Relaxed structures from a DFT study of these cases:
- bis(cyclopentadienyl)dihydridomolybdenum adsorbed on a full inhibitor layer of acetic acid (bound by AcOH + NH2* → C2H3O2* + NH3; 4.3 per nm²) on amorphous Si3N4 with 4.3 NH2 and 4.3 NH per nm²
- the reaction [C2H3O2]* + MoCp2H2 → H* + [C2H3O2]MoH(C5H5)2 (MoCp2H2 = bis(cyclopentadienyl)dihydridomolybdenum) at a full inhibitor layer of acetic acid (bound by AcOH + NH2* → C2H3O2* + NH3; 4.3 per nm²) on amorphous Si3N4 with 4.3 NH2 and 4.3 NH per nm²
- the reaction N-H* + MoCp2H2 → N-MoH(C5H5)2* + H2 (MoCp2H2 = bis(cyclopentadienyl)dihydridomolybdenum) at a full inhibitor layer of acetic acid (bound by AcOH + NH2* → C2H3O2* + NH3; 4.3 per nm²) on amorphous Si3N4 with 4.3 NH2 and 4.3 NH per nm²
- the reaction N-H* + MoCp2H2 → N-MoH2(C5H5)* + CpH (MoCp2H2 = bis(cyclopentadienyl)dihydridomolybdenum) at a full inhibitor layer of acetic acid (bound by AcOH + NH2* → C2H3O2* + NH3; 4.3 per nm²) on amorphous Si3N4 with 4.3 NH2 and 4.3 NH per nm²
- bis(cyclopentadienyl)dihydridomolybdenum adsorbed on a full inhibitor layer of acetic acid (bound by AcOH + NH2* → C2H3O2* + NH3; 4.3 per nm²), less one molecule per cell, on amorphous Si3N4 with 4.3 NH2 and 4.3 NH per nm²
- the reaction [C2H3O2]* + MoCp2H2 → H* + [C2H3O2]MoH(C5H5)2 (MoCp2H2 = bis(cyclopentadienyl)dihydridomolybdenum) at a full inhibitor layer of acetic acid (bound by AcOH + NH2* → C2H3O2* + NH3; 4.3 per nm²), less one molecule per cell, on amorphous Si3N4 with 4.3 NH2 and 4.3 NH per nm²
- the reaction N-H* + MoCp2H2 → N-MoH(C5H5)2* + H2 (MoCp2H2 = bis(cyclopentadienyl)dihydridomolybdenum) at a full inhibitor layer of acetic acid (bound by AcOH + NH2* → C2H3O2* + NH3; 4.3 per nm²), less one molecule per cell, on amorphous Si3N4 with 4.3 NH2 and 4.3 NH per nm²
- the reaction N-H* + MoCp2H2 → N-MoH2(C5H5)* + CpH (MoCp2H2 = bis(cyclopentadienyl)dihydridomolybdenum) at a full inhibitor layer of acetic acid (bound by AcOH + NH2* → C2H3O2* + NH3; 4.3 per nm²), less one molecule per cell, on amorphous Si3N4 with 4.3 NH2 and 4.3 NH per nm²

They can include metastable forms and reference structures, such as a clean host or a free molecule. Learned potentials proposed many of the starting structures, and made any amorphous part.

A slab (C20H45MoN41O10Si31), relaxed in r2SCAN+rVV10 with the first 39 atoms held:
148
Lattice="10.7284 0 0 0.5929 10.8538 0 0 0 27.5" pbc="T T F"
H 2.188 4.547 6
H 5.754 2.33 6.18
H 10.494 4.261 6.169
H 3.997 7.335 6.398
H 6.981 8.052 6.417
H 3.483 2.948 6.589
H 6.258 10.457 6.727
H 5.228 4.859 6.786
Si 1.007 4.577 6.898
H 1.956 8.568 7.009
H 10.335 1.802 7.178
N 3.734 6.919 7.282
Si 5.192 1.868 7.478
N 3.711 2.662 7.536
N 8.811 6.255 7.483
H 2.967 10.382 7.474
N 5.474 0.144 7.553
H 8.732 0.884 7.605
H 11.187 8.916 7.608
N 0.959 6.191 7.706
Si 7.428 7.49 7.714
N 8.138 0.096 7.828
Si 4.791 5.75 7.882
Si 2.231 7.385 7.867
N 10.335 8.554 8.019
N 1.193 3.546 8.275
Si 10.277 6.88 8.401
N 3.258 10.443 8.433
Si 10.619 2.415 8.501
N 6.178 6.616 8.522
Si 6.697 0.455 8.707
N 6.376 2.136 8.839
Si 2.889 3.427 8.774
Si 9.291 9.658 8.783
Si 8.696 4.95 8.914
N 7.897 8.588 8.904
N 9.094 3.269 8.985
N 3.942 4.813 9.137
N 2.371 7.853 9.543
Si 2.261 0.793 9.618
N 0.537 1.145 9.577
Si 3.485 9.258 9.633
Si 7.495 3.037 9.837
N 9.796 5.961 9.789
N 7.269 4.743 9.879
N 3.077 2.266 9.992
N 4.977 8.624 10.009
Si 6.631 8.918 10.03
Si 6.419 6.199 10.213
N 7.102 10.529 10.342
N 9.641 10.514 10.315
Si 3.93 5.091 10.83
N 3.424 10.558 10.804
Si 10.518 0.258 10.903
Si 1.967 7.068 11.103
N 7.043 7.589 11.084
N 5.013 6.287 11.242
N 2.298 5.335 11.275
N 7.777 2.503 11.477
Si 10.03 5.745 11.451
Si 8.419 10.297 11.511
Si 3.663 2.457 11.606
N 4.657 3.799 11.637
Si 4.707 7.94 11.636
N 0.97 9.677 11.604
N 11.112 7.048 11.746
N 10.507 4.098 11.809
N 3.038 7.995 12.137
N 4.749 1.265 12.154
N 10.468 1.351 12.298
Si 9.422 2.759 12.276
Si 1.434 4.231 12.326
Si 4.384 10.711 12.253
Si 10.652 8.564 12.429
N 8.975 8.835 12.36
Si 6.441 1.718 12.493
N 8.709 5.994 12.509
Si 7.945 7.487 12.5
N 2.216 2.7 12.559
H 4.906 4.106 12.574
N 5.25 9.28 12.603
Si 2.148 9.365 12.839
N 7.288 0.298 12.862
Si 1.284 1.385 13.206
N 2.943 10.842 13.298
H 8.682 5.444 13.363
H 5.841 9.255 13.418
H 7.772 0.242 13.752
O 6.281 2.725 13.83
O 1.269 4.956 13.849
O 9.09 3.171 13.857
O 6.996 7.606 13.881
N 0.87 8.818 13.864
O 3.462 5.223 14.192
C 2.313 5.379 14.562
H 0.911 8.22 14.675
O 0.875 1.75 14.763
C 5.671 2.248 14.948
C 6.848 6.775 14.936
O 5.304 1.099 15.042
C 9.008 2.539 15.047
O 8.615 1.403 15.17
O 7.606 5.862 15.161
H 4.787 6.641 15.223
H 8.749 8.768 15.548
H 4.694 3.963 15.665
C 5.638 7.096 15.744
C 1.743 1.889 15.816
C 1.937 6.06 15.841
H 5.468 8.17 15.809
H 0.867 6.24 15.915
H 2.487 6.999 15.932
C 5.494 3.293 15.994
H 10.407 3.837 15.967
H 3.25 0.454 16.062
H 6.396 3.898 16.09
O 2.042 2.985 16.208
C 9.421 3.421 16.177
H 8.727 4.258 16.248
H 2.21 10.617 16.151
H 10.623 10.515 16.307
C 2.231 0.616 16.428
C 9.396 8.647 16.404
H 6.739 10.038 16.424
H 2.243 5.414 16.666
H 5.722 6.65 16.731
C 10.407 9.582 16.801
H 5.213 2.83 16.936
H 9.437 2.852 17.104
H 8.828 6.632 17.24
C 9.427 7.526 17.3
H 2.282 0.741 17.509
H 7.422 1.276 17.482
C 6.938 10.167 17.476
C 11.07 9.025 17.926
C 7.013 0.448 18.038
C 10.47 7.78 18.238
Mo 8.814 9.406 18.421
H 5.987 8.377 18.467
C 6.547 9.294 18.544
H 1.143 9.487 18.479
H 10.746 7.138 19.058
C 7.018 0.277 19.447
H 9.805 10.301 19.444
H 8.864 8.487 19.83
C 6.972 9.908 19.757
H 7.461 0.951 20.162
H 6.844 9.499 20.745

A slab (C20H45MoN41O10Si31), relaxed in r2SCAN+rVV10 with the first 39 atoms held:
148
Lattice="10.7284 0 0 0.5929 10.8538 0 0 0 27.5" pbc="T T F"
H 2.188 4.547 6
H 5.754 2.33 6.18
H 10.494 4.261 6.169
H 3.997 7.335 6.398
H 6.981 8.052 6.417
H 3.483 2.948 6.589
H 6.258 10.457 6.727
H 5.228 4.859 6.786
Si 1.007 4.577 6.898
H 1.956 8.568 7.009
H 10.335 1.802 7.178
N 3.734 6.919 7.282
Si 5.192 1.868 7.478
N 3.711 2.662 7.536
N 8.811 6.255 7.483
H 2.967 10.382 7.474
N 5.474 0.144 7.553
H 8.732 0.884 7.605
H 11.187 8.916 7.608
N 0.959 6.191 7.706
Si 7.428 7.49 7.714
N 8.138 0.096 7.828
Si 4.791 5.75 7.882
Si 2.231 7.385 7.867
N 10.335 8.554 8.019
N 1.193 3.546 8.275
Si 10.277 6.88 8.401
N 3.258 10.443 8.433
Si 10.619 2.415 8.501
N 6.178 6.616 8.522
Si 6.697 0.455 8.707
N 6.376 2.136 8.839
Si 2.889 3.427 8.774
Si 9.291 9.658 8.783
Si 8.696 4.95 8.914
N 7.897 8.588 8.904
N 9.094 3.269 8.985
N 3.942 4.813 9.137
N 2.371 7.853 9.543
Si 2.26 0.793 9.617
N 0.537 1.145 9.577
Si 3.482 9.259 9.634
Si 7.492 3.038 9.837
N 9.798 5.96 9.79
N 7.27 4.745 9.881
N 3.078 2.265 9.991
N 4.976 8.627 10.008
Si 6.629 8.92 10.027
Si 6.418 6.201 10.212
N 7.104 10.529 10.342
N 9.643 10.512 10.314
Si 3.932 5.09 10.831
N 3.418 10.557 10.806
Si 10.518 0.258 10.903
Si 1.969 7.068 11.103
N 7.036 7.594 11.084
N 5.011 6.289 11.24
N 2.3 5.336 11.274
N 7.771 2.504 11.478
Si 10.033 5.746 11.455
Si 8.423 10.292 11.508
Si 3.665 2.457 11.603
N 4.659 3.799 11.641
Si 4.71 7.943 11.636
N 0.965 9.679 11.612
N 0.386 7.049 11.748
N 10.512 4.101 11.817
N 4.749 1.262 12.147
N 3.038 7.998 12.137
N 10.465 1.355 12.294
Si 9.421 2.76 12.269
Si 1.441 4.234 12.331
Si 4.379 10.712 12.254
Si 10.651 8.561 12.435
N 8.974 8.83 12.358
Si 6.44 1.712 12.498
N 8.718 6.004 12.516
Si 7.938 7.487 12.5
N 2.218 2.699 12.556
H 4.894 4.109 12.582
N 5.24 9.282 12.611
Si 2.146 9.365 12.842
N 7.299 0.298 12.857
Si 1.281 1.39 13.203
H 8.585 5.389 13.312
N 2.937 10.846 13.3
H 5.874 9.277 13.396
H 7.745 0.202 13.762
O 9.066 3.188 13.838
O 6.261 2.683 13.859
O 1.311 4.958 13.856
O 6.997 7.624 13.878
N 0.872 8.814 13.872
O 3.517 5.207 14.183
C 2.374 5.368 14.56
O 0.85 1.775 14.749
H 0.927 8.192 14.665
C 6.681 6.743 14.858
O 5.295 1.004 15.006
C 5.644 2.163 14.954
C 8.979 2.604 15.046
O 7.228 5.673 14.97
O 8.612 1.463 15.21
H 4.859 7.79 15.212
H 8.662 8.709 15.349
H 4.749 3.931 15.668
C 2.01 6.036 15.85
C 5.645 7.29 15.779
H 3.043 0.291 15.913
C 1.65 1.858 15.856
H 10.348 3.946 15.944
H 0.95 6.275 15.904
C 5.439 3.166 16.034
H 2.615 6.933 15.981
C 9.352 3.547 16.14
H 8.65 4.382 16.126
C 9.251 8.606 16.246
H 1.981 10.61 16.217
O 1.913 2.932 16.329
H 6.375 3.678 16.255
C 2.106 0.55 16.415
H 5.237 6.491 16.392
H 6.138 8.025 16.427
H 10.188 10.619 16.43
H 2.25 5.345 16.659
C 10.077 9.622 16.826
H 5.032 2.679 16.916
H 8.897 6.498 16.876
H 6.153 10.497 16.94
C 9.403 7.436 17.037
H 9.329 3.043 17.103
H 7.767 1.078 17.416
H 2.303 0.663 17.479
C 6.705 10.505 17.866
C 10.729 9.074 17.979
C 7.275 0.444 18.137
C 10.301 7.72 18.096
H 7.435 7.838 18.312
Mo 8.484 9.158 18.328
H 0.717 9.569 18.615
H 10.595 7.03 18.87
C 6.376 9.826 19.072
H 5.558 9.136 19.205
C 7.657 0.24 19.503
H 8.772 8.357 19.779
H 8.472 0.713 20.026
C 7.315 10.185 20.068
H 7.331 9.814 21.079

A slab (C10H33N41O10Si31), relaxed in r2SCAN+rVV10 with the first 39 atoms held:
125
Lattice="10.7284 0 0 0.5929 10.8538 0 0 0 25" pbc="T T F"
H 2.188 4.547 6
H 5.754 2.33 6.18
H 10.494 4.261 6.169
H 3.997 7.335 6.398
H 6.981 8.052 6.418
H 3.483 2.948 6.589
H 6.258 10.457 6.727
H 5.228 4.859 6.786
Si 1.007 4.577 6.898
H 1.956 8.568 7.009
H 10.335 1.802 7.179
N 3.734 6.919 7.282
Si 5.192 1.868 7.478
N 3.711 2.662 7.536
N 8.811 6.255 7.483
H 2.967 10.382 7.474
N 5.474 0.144 7.553
H 8.732 0.884 7.606
H 11.187 8.916 7.608
N 0.959 6.191 7.706
Si 7.428 7.49 7.714
N 8.138 0.096 7.828
Si 4.791 5.75 7.882
Si 2.231 7.385 7.867
N 10.335 8.554 8.019
N 1.193 3.546 8.275
Si 10.277 6.88 8.401
N 3.258 10.443 8.433
Si 10.619 2.415 8.501
N 6.178 6.616 8.522
Si 6.697 0.455 8.707
N 6.376 2.136 8.839
Si 2.889 3.427 8.774
Si 9.291 9.658 8.783
Si 8.696 4.95 8.914
N 7.897 8.588 8.904
N 9.094 3.269 8.985
N 3.942 4.813 9.137
N 2.371 7.853 9.543
Si 2.262 0.794 9.617
N 0.54 1.148 9.575
Si 3.481 9.259 9.636
Si 7.491 3.038 9.842
N 9.795 5.963 9.791
N 7.271 4.747 9.885
N 3.08 2.264 9.989
N 4.976 8.627 10.001
Si 6.627 8.924 10.023
Si 6.415 6.202 10.215
N 7.103 10.531 10.34
N 9.646 10.523 10.307
Si 3.933 5.085 10.831
N 3.413 10.558 10.808
Si 10.519 0.264 10.901
Si 1.978 7.065 11.101
N 7.012 7.607 11.102
N 5.009 6.285 11.24
N 2.302 5.331 11.273
N 7.768 2.5 11.483
Si 10.034 5.746 11.454
Si 8.427 10.297 11.5
Si 3.667 2.452 11.602
N 4.663 3.793 11.639
Si 4.728 7.945 11.636
N 0.966 9.686 11.614
N 0.394 7.043 11.744
N 10.508 4.101 11.82
N 3.047 8.002 12.13
N 4.746 1.255 12.152
N 10.464 1.358 12.291
Si 9.417 2.76 12.279
Si 1.439 4.23 12.328
N 8.99 8.83 12.326
Si 4.369 10.71 12.263
Si 10.66 8.557 12.421
Si 6.436 1.704 12.504
N 8.718 6.009 12.516
Si 7.951 7.499 12.501
N 2.219 2.699 12.55
H 4.907 4.101 12.578
N 5.216 9.278 12.641
Si 2.148 9.361 12.839
N 7.285 0.279 12.858
Si 1.279 1.393 13.202
H 8.583 5.393 13.31
H 5.983 9.345 13.292
N 2.925 10.847 13.303
H 7.768 0.217 13.75
O 9.062 3.178 13.848
O 6.259 2.674 13.862
O 1.306 4.946 13.858
O 7.056 7.684 13.896
N 0.878 8.784 13.871
O 3.506 5.237 14.187
C 2.36 5.358 14.569
H 0.983 8.076 14.583
O 0.85 1.804 14.739
C 6.694 6.826 14.875
O 5.269 1.019 15.034
C 5.623 2.172 14.962
C 8.954 2.552 15.043
O 7.192 5.736 15.007
H 4.737 7.566 15.119
O 8.637 1.396 15.165
H 4.753 3.979 15.617
C 5.624 7.41 15.738
H 2.907 0.176 15.929
C 1.598 1.815 15.881
C 1.984 5.971 15.884
H 0.924 6.215 15.931
C 5.412 3.204 16.015
H 10.307 3.796 16.079
H 8.642 4.37 16.091
H 2.6 6.85 16.071
H 5.939 8.388 16.107
C 9.266 3.48 16.17
H 1.808 10.58 16.163
H 6.354 3.698 16.252
C 1.971 0.47 16.412
O 1.88 2.861 16.405
H 5.389 6.737 16.558
H 2.198 5.233 16.659
H 4.968 2.744 16.893
H 9.111 2.976 17.121
H 2.135 0.539 17.485

A slab (C10H33N41O10Si31), relaxed in r2SCAN+rVV10 with the first 39 atoms held:
125
Lattice="10.7284 0 0 0.5929 10.8538 0 0 0 25" pbc="T T F"
H 2.188 4.547 6
H 5.754 2.33 6.18
H 10.494 4.261 6.169
H 3.997 7.335 6.398
H 6.981 8.052 6.418
H 3.483 2.948 6.589
H 6.258 10.457 6.727
H 5.228 4.859 6.786
Si 1.007 4.577 6.898
H 1.956 8.568 7.009
H 10.335 1.802 7.179
N 3.734 6.919 7.282
Si 5.192 1.868 7.478
N 3.711 2.662 7.536
N 8.811 6.255 7.483
H 2.967 10.382 7.474
N 5.474 0.144 7.553
H 8.732 0.884 7.606
H 11.187 8.916 7.608
N 0.959 6.191 7.706
Si 7.428 7.49 7.714
N 8.138 0.096 7.828
Si 4.791 5.75 7.882
Si 2.231 7.385 7.867
N 10.335 8.554 8.019
N 1.193 3.546 8.275
Si 10.277 6.88 8.401
N 3.258 10.443 8.433
Si 10.619 2.415 8.501
N 6.178 6.616 8.522
Si 6.697 0.455 8.707
N 6.376 2.136 8.839
Si 2.889 3.427 8.774
Si 9.291 9.658 8.783
Si 8.696 4.95 8.914
N 7.897 8.588 8.904
N 9.094 3.269 8.985
N 3.942 4.813 9.137
N 2.371 7.853 9.543
Si 2.266 0.795 9.617
N 0.546 1.147 9.568
Si 3.479 9.262 9.639
Si 7.489 3.037 9.84
N 9.789 5.968 9.79
N 7.271 4.747 9.888
N 3.082 2.268 9.993
N 4.978 8.629 9.998
Si 6.627 8.931 10.021
Si 6.417 6.204 10.217
N 7.113 10.533 10.34
N 9.658 10.525 10.295
Si 3.939 5.081 10.828
N 3.418 10.562 10.811
Si 10.532 0.259 10.895
Si 1.986 7.07 11.108
N 6.994 7.617 11.117
N 5.011 6.282 11.246
N 2.322 5.333 11.31
N 7.76 2.489 11.475
Si 10.036 5.746 11.451
Si 8.448 10.293 11.489
Si 3.668 2.447 11.609
N 4.671 3.784 11.624
Si 4.742 7.953 11.634
N 0.976 9.684 11.618
N 0.401 7.038 11.737
N 10.504 4.095 11.786
N 3.058 8.005 12.137
N 4.744 1.249 12.162
N 10.465 1.36 12.271
Si 9.416 2.756 12.256
Si 1.423 4.231 12.338
N 9.006 8.824 12.295
Si 4.359 10.708 12.28
Si 10.673 8.551 12.425
Si 6.441 1.682 12.506
H 5.049 4.063 12.523
N 8.717 6.015 12.513
Si 7.961 7.51 12.501
N 2.218 2.704 12.558
N 5.21 9.277 12.661
N 7.311 0.27 12.85
Si 2.142 9.359 12.864
Si 1.27 1.397 13.2
H 6.033 9.389 13.234
H 8.559 5.368 13.277
N 2.919 10.851 13.317
H 7.733 0.144 13.763
O 9.052 3.206 13.812
O 1.223 4.934 13.842
H 3.921 5.754 13.808
O 6.268 2.636 13.88
O 7.135 7.777 13.926
N 0.876 8.767 13.876
H 3.632 4.112 14.435
C 3.498 5.175 14.635
H 0.978 8.053 14.589
O 0.742 1.715 14.728
C 2.043 5.503 14.749
O 6.842 5.76 14.857
C 6.646 6.952 14.87
O 5.426 0.873 15.01
C 5.774 2.028 15.006
C 8.942 2.668 15.046
O 8.599 1.532 15.252
H 4.916 8.035 15.411
H 4.007 5.448 15.553
O 1.582 6.24 15.585
C 1.491 1.78 15.864
H 10.242 4.12 15.907
C 5.843 7.699 15.885
O 2.436 2.517 15.966
H 6.04 3.937 15.964
H 8.534 4.497 16.022
C 9.258 3.683 16.096
C 5.736 2.922 16.2
H 6.371 8.599 16.199
H 4.725 2.898 16.608
H 1.761 10.69 16.586
H 5.61 7.061 16.733
C 0.968 0.86 16.914
H 6.406 2.492 16.948
H 10.611 0.951 16.982
H 9.214 3.234 17.085
H 1.451 1.049 17.867

A slab (C20H45MoN41O10Si31), relaxed in r2SCAN+rVV10 with the first 39 atoms held:
148
Lattice="10.7284 0 0 0.5929 10.8538 0 0 0 27.5" pbc="T T F"
H 2.188 4.547 6
H 5.754 2.33 6.18
H 10.494 4.261 6.169
H 3.997 7.335 6.398
H 6.981 8.052 6.417
H 3.483 2.948 6.589
H 6.258 10.457 6.727
H 5.228 4.859 6.786
Si 1.007 4.577 6.898
H 1.956 8.568 7.009
H 10.335 1.802 7.178
N 3.734 6.919 7.282
Si 5.192 1.868 7.478
N 3.711 2.662 7.536
N 8.811 6.255 7.483
H 2.967 10.382 7.474
N 5.474 0.144 7.553
H 8.732 0.884 7.605
H 11.187 8.916 7.608
N 0.959 6.191 7.706
Si 7.428 7.49 7.714
N 8.138 0.096 7.828
Si 4.791 5.75 7.882
Si 2.231 7.385 7.867
N 10.335 8.554 8.019
N 1.193 3.546 8.275
Si 10.277 6.88 8.401
N 3.258 10.443 8.433
Si 10.619 2.415 8.501
N 6.178 6.616 8.522
Si 6.697 0.455 8.707
N 6.376 2.136 8.839
Si 2.889 3.427 8.774
Si 9.291 9.658 8.783
Si 8.696 4.95 8.914
N 7.897 8.588 8.904
N 9.094 3.269 8.985
N 3.942 4.813 9.137
N 2.371 7.853 9.543
Si 2.265 0.797 9.617
N 0.543 1.145 9.581
Si 3.475 9.264 9.639
Si 7.488 3.035 9.836
N 9.795 5.972 9.791
N 7.275 4.746 9.895
N 3.094 2.265 9.986
N 4.975 8.64 10.007
Si 6.629 8.931 10.022
Si 6.416 6.203 10.21
N 7.122 10.531 10.337
N 9.668 10.502 10.309
Si 3.931 5.09 10.826
N 3.415 10.564 10.809
Si 10.541 0.24 10.917
Si 1.966 7.08 11.118
N 7.014 7.605 11.09
N 5.007 6.29 11.235
N 2.309 5.339 11.303
N 7.759 2.474 11.467
Si 10.028 5.755 11.457
Si 8.453 10.286 11.497
Si 3.681 2.451 11.601
N 4.676 3.792 11.612
Si 4.719 7.95 11.628
N 0.969 9.668 11.666
N 10.487 4.091 11.763
N 0.388 7.045 11.777
N 3.05 7.997 12.146
N 4.749 1.254 12.169
N 10.474 1.355 12.293
Si 9.415 2.744 12.256
Si 1.406 4.217 12.302
Si 4.362 10.712 12.268
N 8.985 8.822 12.356
Si 6.452 1.68 12.51
N 2.214 2.702 12.519
H 5.1 4.082 12.488
N 8.729 6.03 12.538
Si 7.93 7.505 12.495
Si 10.669 8.549 12.517
N 5.25 9.288 12.613
N 7.392 0.324 12.852
Si 2.144 9.34 12.914
H 8.401 5.277 13.128
Si 1.291 1.401 13.199
N 2.926 10.85 13.31
H 5.798 9.263 13.46
O 9.012 3.249 13.78
H 7.998 10.748 13.764
O 6.261 2.616 13.895
O 1.2 4.814 13.859
H 3.606 5.971 13.865
O 7.056 7.692 13.927
N 0.915 8.723 13.963
H 3.844 4.225 14.089
O 6.47 5.572 14.348
C 3.481 5.137 14.562
C 6.6 6.714 14.73
O 0.788 1.783 14.75
H 9.321 7.411 14.801
C 2.042 4.948 14.893
H 3.844 8.37 14.873
H 9.463 10.112 14.884
O 5.6 0.789 15.038
C 5.857 1.971 15.027
C 8.893 2.86 15.065
O 8.67 1.729 15.406
O 2.836 2.286 15.511
H 4.063 5.296 15.462
C 9.551 8.065 15.627
C 1.666 2.089 15.733
H 8.31 4.787 15.714
H 3.204 10.804 15.728
H 10.042 4.473 15.825
C 3.299 8.647 15.768
C 9.169 9.526 15.753
H 6.068 3.877 15.987
C 9.053 4.033 15.979
O 1.606 4.921 16.021
Mo 1.008 8.544 16.033
H 8.099 9.73 15.952
C 6.333 7.185 16.121
H 5.893 8.18 16.128
C 5.792 2.855 16.229
H 0.973 6.915 16.249
C 3.408 10.009 16.434
H 4.775 2.811 16.617
H 5.698 6.478 16.647
H 7.296 7.253 16.632
H 3.098 6.623 16.758
C 2.967 7.692 16.78
C 9.862 7.536 16.909
C 10.085 9.812 16.929
H 4.396 10.23 16.885
H 6.467 2.44 16.979
H 8.924 3.727 17.015
H 0.125 1.593 17.137
C 1.032 2.187 17.081
H 0.785 3.237 17.24
H 9.859 6.499 17.21
H 10.241 10.805 17.321
C 2.309 9.766 17.451
C 10.186 8.636 17.732
H 1.758 1.896 17.836
C 2.379 8.396 17.852
H 1.907 10.528 18.102
H 2.001 7.947 18.757
H 10.5 8.583 18.762

A slab (C15H39MoN41O10Si31), relaxed in r2SCAN+rVV10 with the first 39 atoms held:
137
Lattice="10.7284 0 0 0.5929 10.8538 0 0 0 27.5" pbc="T T F"
H 2.188 4.547 6
H 5.754 2.33 6.18
H 10.494 4.261 6.169
H 3.997 7.335 6.398
H 6.981 8.052 6.417
H 3.483 2.948 6.589
H 6.258 10.457 6.727
H 5.228 4.859 6.786
Si 1.007 4.577 6.898
H 1.956 8.568 7.009
H 10.335 1.802 7.178
N 3.734 6.919 7.282
Si 5.192 1.868 7.478
N 3.711 2.662 7.536
N 8.811 6.255 7.483
H 2.967 10.382 7.474
N 5.474 0.144 7.553
H 8.732 0.884 7.605
H 11.187 8.916 7.608
N 0.959 6.191 7.706
Si 7.428 7.49 7.714
N 8.138 0.096 7.828
Si 4.791 5.75 7.882
Si 2.231 7.385 7.867
N 10.335 8.554 8.019
N 1.193 3.546 8.275
Si 10.277 6.88 8.401
N 3.258 10.443 8.433
Si 10.619 2.415 8.501
N 6.178 6.616 8.522
Si 6.697 0.455 8.707
N 6.376 2.136 8.839
Si 2.889 3.427 8.774
Si 9.291 9.658 8.783
Si 8.696 4.95 8.914
N 7.897 8.588 8.904
N 9.094 3.269 8.985
N 3.942 4.813 9.137
N 2.371 7.853 9.543
Si 2.265 0.796 9.619
N 0.546 1.151 9.574
Si 3.479 9.263 9.64
Si 7.488 3.036 9.841
N 9.79 5.964 9.785
N 7.269 4.746 9.883
N 3.081 2.27 9.999
N 4.978 8.631 9.997
Si 6.628 8.932 10.023
Si 6.423 6.207 10.219
N 7.115 10.534 10.34
N 9.659 10.528 10.295
Si 3.945 5.081 10.826
N 3.417 10.563 10.813
Si 10.533 0.257 10.9
Si 1.983 7.07 11.102
N 6.995 7.623 11.119
N 5.014 6.282 11.248
N 2.326 5.334 11.302
Si 10.023 5.748 11.445
N 7.758 2.486 11.478
Si 8.453 10.288 11.488
Si 3.669 2.449 11.616
N 4.675 3.783 11.624
Si 4.742 7.953 11.632
N 0.969 9.679 11.619
N 0.396 7.033 11.723
N 10.505 4.101 11.797
N 3.056 8 12.131
N 4.738 1.25 12.181
N 10.469 1.361 12.285
Si 9.413 2.755 12.263
Si 1.423 4.239 12.318
N 9.008 8.823 12.303
Si 4.349 10.708 12.287
Si 10.673 8.534 12.439
Si 6.444 1.677 12.518
H 5.076 4.06 12.513
N 8.675 5.988 12.474
Si 7.962 7.506 12.51
N 2.212 2.719 12.564
N 5.203 9.279 12.66
N 7.335 0.277 12.847
Si 2.136 9.347 12.863
Si 1.275 1.401 13.209
H 8.63 5.41 13.306
H 6.014 9.378 13.252
N 2.903 10.847 13.318
H 7.655 0.053 13.779
O 9.051 3.233 13.807
O 1.253 5.003 13.83
O 6.272 2.62 13.899
H 4.016 5.618 13.864
O 7.114 7.781 13.92
N 0.919 8.666 13.881
H 3.613 3.977 14.42
C 3.531 5.036 14.656
C 2.109 5.461 14.724
O 0.754 1.752 14.757
O 6.722 5.767 14.818
C 6.547 6.963 14.822
H 9.851 6.982 14.87
O 5.557 0.805 15.032
C 5.844 1.976 15.034
C 8.912 2.746 15.058
O 8.63 1.6 15.301
H 4.694 7.852 15.282
H 4.031 5.256 15.594
O 1.736 6.255 15.598
Mo 11.057 7.884 15.601
O 2.768 2.179 15.654
C 1.594 1.945 15.8
C 5.662 7.705 15.773
H 10.084 4.313 15.902
H 8.368 4.608 15.891
H 6.063 3.882 16.008
H 6.052 8.698 15.993
C 9.117 3.832 16.063
C 5.8 2.854 16.239
H 8.35 8.562 16.393
H 10.186 10.47 16.514
H 4.799 2.788 16.662
H 5.512 7.126 16.681
C 9.34 8.451 16.805
C 10.343 9.475 16.912
H 6.499 2.439 16.967
H 10.625 1.502 17.058
C 0.92 1.857 17.134
H 9.033 3.443 17.074
C 9.892 7.264 17.401
H 9.394 6.314 17.5
H 0.936 2.846 17.596
H 1.507 1.196 17.772
C 0.487 7.615 17.816
H 1.62 9.472 17.769
C 0.606 9.116 18.002
H 1.174 6.902 18.253
H 11.086 9.493 19.012
